DFT results

Formula	Space group	Functional	Bulk modulus [GPa]
MnV(P2O7)2	P1	r2SCAN+U	59